Calculated properties

[r2SCAN-D4/SMD//B3LYP-D4] aqueous-phase scission of the tin–oxygen bond in Sn(OH)F₂-OSn(OH)₃ (a molecular model for SnO₂) by HCl, via initial addition of the incoming ligand to the metal, 1 M etchant as a preformed complex, 3 added explicit waters (remark: this method missed its lab check; includes the metal's uptake of water; the metal may hold too few waters; forms with a further bridge, which can be much lower, were left out): Gibbs free energy of the reactant complex relative to the separated reactants at 25 °C = -124.0 kJ/mol, Gibbs free energy of the first transition state (Sn-Cl bond formation) relative to the separated reactants at 25 °C = -101.9 kJ/mol, ΔG of the intermediate vs. separated reactants (bond intact, new ligand other than H2O on the metal, 25 °C) = -184.4 kJ/mol, G(TS2) − G(separated reactants) for the Sn–O bond-breaking step at 25 °C = -125.6 kJ/mol, Gibbs free energy of the product complex relative to the separated reactants at 25 °C = -149.7 kJ/mol
[PBE0-D3(BJ)/SMD//B3LYP-D4] aqueous cleavage of the Ge-O bond of Ge(GeH3)(OH)2-OGeH3 (a cluster model of germanium's native oxide) by F⁻, 3 extra explicit H2O, [etchant] = 1 M, associative pathway (remark: this method missed its lab check; the change with temperature is unreliable): log10 of the Eyring rate constant per bond (s⁻¹) at 80 °C and 1 M etchant = 0.0
[HSE06] Si vacancy with added H near the interface of HfSiO₄ on Si(001), distance from interface 1 3.1 Å, within Si, upper (001) face adjoining HfSiO₄ (remark: one site in one model; includes a wider rearrangement of the stack; the defect moves or rebonds away from this site; not checked against measurements): BE vs. interstitial H at depth 7.9 Å in Si (EF at Si midgap, positive = bound) = 1.06 eV, BE vs. interstitial H at depth 7.9 Å in Si (EF at Si CB edge, positive = bound) = 1.30 eV
[PBEsol ΔSCF on r2SCAN+rVV10 geometries] α-cristobalite SiO₂ (101) with a trimethylsiloxy grafting density of 2.4 nm⁻² and a surface OH density of 2.4 nm⁻², Zr atom (in a molecule with no bond to the surface; bonded to 3 N and 5 C) of intact adsorbed ZrCp(NMe2)3, areal coverage of 0.61 per square nanometer (remark: its lab check passed, but had no case like this; one of several forms of this termination; its calibration, in a metal, may not carry over; less sure for a transition metal in a compound): Zr 3d5/2 core ionization energy (relative to the vacuum level of the surface with no adsorbate, calibrated using one experimental peak) = 184.43 eV
[optB88-vdW//rev-vdW-DF2] bond cleavage in SiF₄* forming SiF₃* + F* on Si-terminated tetragonal WSi₂(112) after preadsorption of 9.6 F atoms nm⁻², 1.24 nm² of surface per periodic cell (remark: not checked against measurements; the surface itself rearranges; the layer rearranges into a higher form than its reference, and a lower one may exist; an adsorbed state may be short-lived; may include a further rebuilding of the surface): ΔE_rxn (species adsorbed separately) = 0.84 eV
[BEEF-vdW on rev-vdW-DF2 geometries] 4H-SiC(0001) with one OH on every top-layer Si atom, ordered monolayer of the aminosilane C11H19NSi (O-H* + R-SiMe2(NMe2) → O-SiMe2R* + HNMe2, R = benzyl), grafting density 2.04 molecules/nm², 1 per simulation cell (remark: not checked against measurements; on the hexagonally stacked one of this polytype's two terraces): average reaction energy per adsorbate (uncoated surface and gas as reference, negative = favourable) = -0.38 eV
[r2SCAN] Ti5Si3 (P63/mcm), dissolved Cr, rich limits set by the pure elements or spontaneous vacancies, ignoring other compounds (remark: not checked against measurements; this route is in doubt): equilibrium interstitial diffusion activation energy Q in the Ti-rich limit, measured from its lowest-energy site = 2.20 eV, equilibrium interstitial diffusion activation energy Q in the Si-rich limit, measured from its lowest-energy site = 3.50 eV
[r2SCAN ΔSCF] amorphous In-Ga oxide (In:Ga = 1:1), O atom (neighbours Ga at 1.85 Å (which has 4 O), Ga at 1.88 Å (5 O), In at 2.00 Å (5 O); 2.44 Å from the defect) at interstitial H (charge -1; as H on metal; nearest metals Ga at 1.8 Å, In at 2.1 Å, In at 2.3 Å, In at 3.0 Å and Ga at 3.3 Å) (remark: not checked against measurements; a learned potential made the glass; usually not the lowest form at this charge; without the cell's charged background, about 0.2 eV higher per unit of positive charge): O 1s XPS binding energy shift vs. the mean over O atoms in the defect-free film = -0.53 eV
[transition-state theory on HSE06-D3(BJ)//r2SCAN+rVV10] dimerized silicon (100)-(2×1) whose dimers each carry one hydrogen atom and one NH₂ group, the latter always on the same side of the row, reaction N-H* + SiH3(NiPr2) → N-SiH3* + HNiPr2 (first ligand exchange), calculated in a cell of 1.18 square nanometers (remark: r2SCAN+rVV10 missed its lab check on barriers): log10(kf/s⁻¹) at 100 °C starting from the adsorbed pre-reaction complex = 0.7, log10(kf/s⁻¹) at 200 °C starting from the adsorbed pre-reaction complex = 3.0, log10(kf/s⁻¹) at 300 °C starting from the adsorbed pre-reaction complex = 4.5, log10(kf/s⁻¹) at 400 °C starting from the adsorbed pre-reaction complex = 5.6
[DD-PBE0 on HSE06 geometries] rutile TiO₂, O-site vacancy (VO), charge 0, spin 1, about C1 symmetry, nucleus: Ti with 6 O at 1.98 to 2.05 Å, 7.52 Å from the atom with the most spin (remark: not checked against measurements): nuclear quadrupole coupling constant CQ of ⁴⁷Ti = 25.8 MHz
[rev-vdW-DF2] conversion of Mo(N(CH₃)₂)4(NH₂)* to Mo(N(CH₃)₂)4* + NH₂* on the Mo/N-terminated (001) facet of β-Mo₂N (remark: this method missed its lab check): Ea from the adsorbed reactant = 0.93 eV
[PBEsol] rutile cell of 16 TiO₂ formula units with substitution of 1 B for Ti and 1 F for O, most stable configuration found, cell and ions fully relaxed, P1 symmetry, ideal rutile axes (a ≤ b) (remark: not checked against measurements; the rutile cell can't hold a distortion that may lower it): unit cell parameter a = 4.587 Å, lattice parameter b = 4.629 Å, c = 2.926 Å, volume per formula unit = 31.07 Å^3, maximum deviation from 90° of the angles between lattice vectors = 0.3 °
[r2SCAN+rVV10] lanthanum-doped Hf₀.₂₅Zr₀.₇₅O₂ in the polar Pca2_1 phase, La on 12.5% of cation sites with compensating V_O on 3.12% of O sites, fully relaxed, one Zr₂₁Hf₇La₄O₆₂ SQS, lowest unconstrained polarization switching pathway found for 32 f.u. (remark: the polar phase is strongly distorted): cell volume per cation at the saddle point = 35.07 Å^3, computed Eg (at the transition state) = 4.06 eV
[HSE06 ΔSCF on r2SCAN geometries] corundum (Al₂O₃), pair made of C incorporated on the Al sublattice and Ca incorporated on the Al sublattice (CAl–CaAl), charge 0, atom: Ca with 6 O at 2.06 to 2.32 Å and 1 C at 2.99 Å, part of the defect (remark: such values missed their lab check, which had only other elements): Ca 2p core-level shift with respect to Ca_Al in the -1 charge state = 0.93 eV
[rev-vdW-DF2] adsorbate-free Cu(110) surface, ordered monolayer of the phosphonic acid C6H7O3P (R-PO(OH)2 → RPO3H* + ½ H2, R = phenyl) (remark: this kind of calculation missed its lab check; at one density or more, a proton has passed between the heads, so the equation gives their average form): surface density that minimises the energy per adsorbed molecule (3.19, 3.72 and 4.46 compared) = 3.72 molecules/nm²
[RPBE//rev-vdW-DF2] CH₃OH* → CH₃O* + H* on Rh(111) precovered with 1.3 hfac nm⁻², 1.57 nm² cell, hfac: hexafluoroacetylacetonate (remark: the barrier may be too high, as the path starts above the reactants' lowest state): Ea from the adsorbed reactant = 1.34 eV, reverse activation energy relative to the separately adsorbed products = 1.07 eV
[HSE06 on r2SCAN+rVV10 geometries] monoclinic (P21/c) ZrO2 with La on 6.25% of the cation sites and H on 3.12% of the anion sites, stress-free, one quasi-random Zr30La2O62H2 cell (remark: not checked against measurements): computed Eg (counting any defect levels) = 5.29 eV
[LC-ωPBE-D3(BJ)/SMD//B3LYP-D4] the aqueous cleavage of the Ti-O bond of Ti(OH)3-OSi(OH)3 (a cluster model of a silicate of Ti) by H3PO4, 3 further explicit waters, etchant at 1 mol/L, an alternative to the lowest path found, a path on which the metal first binds the new group (remark: this method missed its lab check; the metal has fewer neighbors than in many solids, so may react far more easily than its film; the metal may hold too few waters; ωB97M-V's barriers on metals are below measured ones; forms with a further bridge, which can be much lower, were left out): largest free energy barrier at 25 °C measured from the reactants or any preceding minimum = 47.3 kJ/mol
[r2SCAN on HSE06 geometries] wurtzite AlN (P63mc), Hf on Al's site next to Ti on Al's site, charge 0, spin 1, about C1 symmetry, nucleus: Ti with 4 N at 1.99 to 2.11 Å, part of the defect and with the most spin: Voronoi spin population of the atom = 1.194 electrons
[harmonic transition-state theory on r2SCAN+rVV10//rev-vdW-DF2] the reaction Ru(PhEt)(chd)* + O* → Ru(chd)* + cyclo[C(CH2CH3)CH(O)CHCHCHCH]* on Ru(10-15) precovered with 5.9 O per nm², 1.69 nm² cell, PhEt: ethylbenzene, chd: 1,3-cyclohexadiene (remark: the same calculation in rev-vdW-DF2 missed its lab check on clean surfaces' barriers; a bond is so stretched that an adsorbate may be little more than its pieces; the layer rearranges into a higher form than its reference, and a lower one may exist; the search may have missed a lower arrangement of the layer; the barrier may be too low, as DFT didn't follow the whole path; only an estimate, as no saddle converged; may be too fast, as any rise to the separated fragments isn't counted): log10 of the forward rate constant in site⁻¹ s⁻¹ at 200 °C and unit coverages = -1.9, log10 of the forward rate constant in site⁻¹ s⁻¹ at 300 °C and unit coverages = 0.8, log10 of the forward rate constant in site⁻¹ s⁻¹ at 400 °C and unit coverages = 2.7
[transition-state theory on r2SCAN+rVV10] single Sb adatom at a close-packed step of Ag(100) (remark: this method missed its lab check on barriers; the prefactor is assumed, and may be tenfold off): exchange rate per path for step descent at 25 °C = 1300 s⁻¹, exchange rate per path for step descent at 100 °C = 96000 s⁻¹, exchange rate per path for step descent at 250 °C = 1.2e+07 s⁻¹, exchange rate per path for step descent at 400 °C = 1.9e+08 s⁻¹
[LAK on r2SCAN geometries] a-InGaZnO (In:Ga:Zn = 1:1:2), O atom (bonded to 2 In and 1 Zn; 3.43 Å from the defect) at an O vacancy holding two H (charge +2; as one H on metal and a hydroxyl; the missing O was bonded to 2 In and 2 Zn; nearest metals Zn at 1.9 Å, In at 2.2 Å, In at 2.5 Å, Zn at 2.6 Å and Ga at 3.3 Å) (remark: such values missed their lab check; a learned potential made the glass): ¹⁷O quadrupole coupling constant (C_Q) = 3.82 MHz
[r2SCAN ΔSCF on r2SCAN+rVV10 geometries] ZrO₂(1̄11) (monoclinic, clean surface), C atom (bonded to O and Co) of intact adsorbed CoCp(CO)2, areal coverage of 0.75 per square nanometer (remark: not checked against measurements): initial-state part of the C 1s shift (relative to C bonded to O and Co in gaseous CoCp(CO)2) = 0.29 eV
[r2SCAN+rVV10] free-standing ZrO₂ slab (parent phase: polar orthorhombic Pca21, orientation: (001), cation layers: 6), polar along c, 1×2 in-plane supercell, 2 ion pairs adsorbed (OH⁻ on the positive side, H⁺ on the negative side), 2 substitutional dysprosium on zirconium sites and 1 oxygen vacancy per 53 Å² supercell, dopants in the cation plane nearest the positive polar surface (remark: not checked against measurements; includes a lasting rearrangement of the host; sensitive to the arrangement of H): dopant-induced shift in the vacuum-level step ΔE_vac (P+ surface minus P− surface) = 0.25 eV
[r2SCAN] a-In-Zn-O (cation ratio In:Zn = 2:1), O vacancy with one H 3.1 Å away (charge 0; as H on metal; the missing O was bonded to 3 In and 1 Zn; the metals nearest to the vacant site are In at 1.8 Å, In at 2.2 Å, In at 2.2 Å, In at 3.4 Å and In at 3.5 Å) (remark: not checked against measurements; a learned potential made the glass; the structure isn't a minimum in HSE06; this form is never the stable one in HSE06): rms EPR linewidth ΔB_rms (whole pattern, In, Ga and H hyperfine structure) = 162.2 mT, RMS field spread σB of the whole In, Ga and H EPR hyperfine pattern about its center of gravity (largest single-nucleus contribution excluded) = 99.5 mT, spin delocalization (participation ratio, fraction of the ~170-atom cell) = 0.075
[r2SCAN+rVV10//rev-vdW-DF2] Mo(PhEt) adsorbed on Mo(321) precovered with 13.2 O per nm², 1.67 nm² cell, PhEt: ethylbenzene (remark: the same calculation in rev-vdW-DF2 missed its lab check on clean surfaces; the layer has a lower arrangement that the search missed): ΔEf (vs. Mo(s), CH₄(g), H₂(g)) = 6.25 eV
[r2SCAN] Li on Ti's site in amorphous Ti47N33O20, mean over sites (remark: not checked against measurements; a learned potential made the glass; sites were chosen for an easy hop of the host's atom): solute–vacancy binding energy for an adjacent Ti vacancy (positive = attraction) = -0.37 eV, vacancy-mediated migration barrier into an adjacent Ti vacancy = 0.09 eV, relative activation energy for vacancy hopping vs Ti (barrier difference less binding) = -0.38 eV
[PBEsol ΔSCF on r2SCAN+rVV10 geometries] hydroxylated m-HfO₂(001) at a bridging OH coverage of 7.6 nm⁻², surface Hf atom (bonded to 6 O; 1.5 Å below the adsorbate-free surface's top heavy atom) beside reacted Zr(NMe2)4 (turned into C8H26N4Zr (with H2 from the slab, on O)), areal coverage of 0.95 per square nanometer (remark: its lab check passed, but had no case like this; other products may be lower; less sure for a transition metal in a compound): Hf 4f7/2 relative binding energy (substrate line set to zero) = -0.31 eV
[one-shot HSE06 on r2SCAN+rVV10 orbitals and geometries] free-standing Hf₀.₅Zr₀.₅O₂ slab (parent phase: polar orthorhombic Pca21, orientation: (001), cation layers: 6), polar axis ∥ c, alternating Hf/Zr planes, 3 H₂O added per face per 26 Å², +/− faces from as-cut P (remark: the same calculation in r2SCAN+rVV10 missed its lab check; the film left that phase as it relaxed, and what it became depends on the search; rough, as the bare film leaves this phase): integral adsorption energy per H₂O, starting from the uncovered film (negative for exothermic uptake) = -0.953 eV
[HISS] interstitial O in amorphous In-Ga-Zn-O with an In:Ga:Zn atomic ratio of 3:1:1, site hosting a peroxo group at defect charge 0, one O neighboring Zn at 1.99 Å and In at 2.18 Å, its partner three In at 2.15, 2.24 and 2.64 Å, Fermi level at the bottom of the conduction band, with respect to 1/2 O₂ (remark: a learned potential made the glass; not checked against measurements, and a related check on crystals missed; one site in one model): formation energy of the defect in the 0 charge state = 0.42 eV
[r2SCAN] zincblende ZnS, Si in an interstitial position (Siᵢ), in the lowest-lying minimum on its diffusion path (remark: a rival form or path lies close; not checked against measurements): lowest eigenvalue of the elastic dipole tensor in charge state 0 (positive for lattice expansion) = 12.0 eV, intermediate principal elastic dipole component, charge 0 (sign convention: positive = expansive) = 14.1 eV, largest principal value of the elastic dipole tensor in charge state 0 (positive for lattice expansion) = 15.8 eV
[HSE06 (partly with r2SCAN force constants) + T-matrix and Boltzmann transport] beta-Si₃N₄, Rh incorporated on the Si sublattice (RhSi), N_defect = 1e20 cm^-3, charge state +1, free-carrier scattering omitted (remark: the same calculation in r2SCAN missed its lab check on dopants that give free carriers; this method makes the pure crystal's conductivity far too high): mean rate of pure mass-difference scattering of phonons by defects at 2 THz = 1.1 ns⁻¹, mean rate of pure mass-difference scattering of phonons by defects at 3 THz = 10 ns⁻¹, mean rate of pure mass-difference scattering of phonons by defects at 4 THz = 38 ns⁻¹, mean rate of pure mass-difference scattering of phonons by defects at 6 THz = 180 ns⁻¹, mean rate of pure mass-difference scattering of phonons by defects at 8 THz = 90 ns⁻¹, mean rate of pure mass-difference scattering of phonons by defects at 12 THz = 63 ns⁻¹